DFT results

LiYS2 [#141], (110) surface plane, 9.5 Å thick film; r²SCAN+rVV10; conduction band minimum below the vacuum level 2.93 eV